Calculated properties

the gas-phase reaction MoO2Br2 + Si(OH)3(Si(OH)3) → MoO2(Si(OH)3)Br + SiBr(OH)3, second reactant: a molecular model of an oxygen vacancy, which is an Si-Si bond; surface modeled: silica by transition-state theory with Eckart tunneling on r2SCAN-D4//ωB97X-D3(BJ) (ωB97X-V for some structures) (remark: not checked against measurements; another of the model's groups binds in the highest saddle, which may lie too low; a far lower saddle may exist; another path may be far faster) -> log₁₀ of the rate coefficient in cm³ molecule⁻¹ s⁻¹ at 100 °C in the high-pressure limit -29.4, log₁₀ of the rate coefficient in cm³ molecule⁻¹ s⁻¹ at 200 °C in the high-pressure limit -26.9, log₁₀ of the rate coefficient in cm³ molecule⁻¹ s⁻¹ at 300 °C in the high-pressure limit -25.2, log₁₀ of the rate coefficient in cm³ molecule⁻¹ s⁻¹ at 400 °C in the high-pressure limit -24.0
amorphous In-Ga-Zn-O (In:Ga:Zn = 5:1:3), O atom (bonded to 1 In, 2 Ga and 1 Zn at 1.88 to 2.19 Å), defect-free, melt-quenched sample 6 by LAK on r2SCAN geometries (remark: such values missed their lab check; a learned potential made the glass) -> ¹⁷O quadrupole coupling C_Q (eQV_zz/h) 2.58 MHz
wurtzite GaN (P63mc), Zn_Ga-v_Ga associate, spin magnetic moments of 0 and 1 μB in charge states 0 and -1, respectively, metastable in charge state -1 by DD-r2SCAN + one-dimensional multiphonon theory with HSE06 coupling (remark: the same atoms are lower as another defect; such values missed their lab check badly, and real capture can be far faster) -> direct MPE electron capture cross section at 300 K (initial charge 0) 7.2e-16 cm²
β-Ga2O3 (C2/m), Ca on Ga's site next to a vacancy of O, charge +3, spin 1, on the Ga site with 4 O at a mean 1.84 Å and the O site with 3 Ga at a mean 1.91 Å, about C1 symmetry, nucleus: Ga with 4 O at 1.82 to 1.86 Å, 3.38 Å from the atom with the most spin by PBEsol on HSE06 geometries (remark: the sign means little, as η is near 1) -> ⁶⁹Ga quadrupolar coupling constant CQ 17.4 MHz
amorphous SiO2 slab bearing 4.1 OH per square nanometer of surface, band of the bend of OH bonded to Si (mixed with the motion of the slab's own bonds; the higher in wavenumber of 2 such; one mode per cell) at the reacting site before the step O-H* + SiPh(OMe)3 → O-SiPh(OMe)2* + MeOH, cell area 1.5 nm² by PBEsol (remark: not checked against measurements; one small patch, and a learned potential made the glass; less sure, as it couples to atoms that were held; rough, from few k-points) -> infrared intensity per cell, sum of the two in-plane polarizations 280 km/mol
wet-etch step in which aqueous OH⁻ breaks the Si-O bond of the SiO2 cluster model SiF3-OSiH3, plus 6 explicit H2O, etchant conc. 1 M, proceeding associatively by LC-ωPBE-D3(BJ)/SMD//B3LYP-D4 (remark: this method missed its lab check) -> Gibbs free energy of the fifth transition state (Si–O bond cleavage) relative to the separated reactants at 25 °C -34.1 kJ mol⁻¹, G_rel of the product complex (25 °C, reference: infinitely separated reactants) -64.9 kJ mol⁻¹
As2Se3 in the amorphous state, reaction Se-Se + H2 → Se-H + H-Se of one molecule with one Se-Se bond, at one 2.37 Å bond picked as typical, with the attacked Se bonded to 1 Se and 1 As, and the leaving Se to 1 Se and 1 As at an angle of 101° to the bond, at the transition state by r2SCAN+rVV10 (remark: a learned potential made the glass; other bonds change too) -> Bader atomic charge Q of the attacked selenium centre -0.39 e, partial charge (Bader) on the leaving Se -0.10 e, Bader charge of the molecule-derived attacking H 0.07 e, Bader charge on the transferred H atom -0.09 e
W (Im-3m), randomly distributed substitutional Zn on W sites, concentration of 6.0 per 100 host sites, no thermal vibrations, isotropic average by PBEsol + Kubo-Greenwood (remark: spin-orbit coupling, which is left out, would probably raise it) -> ρ0 48.6 uOhm cm, ρ_res/c (c = defect concentration) 8.1 μΩ cm per % of sites